{"compound": "F migration (inward) at tetragonal WSi₂(112) (Si termination)", "system": "1.2 F atoms per nm², from the lowest-energy adsorption site to the lowest-energy subsurface site at depth ≤ 2.15 Å", "method": "rev-vdW-DF2", "remark": "not checked against measurements; the saddle leads to a state with a displaced host atom", "rate prefactor (300 °C) [s⁻¹]": 1.4e+12}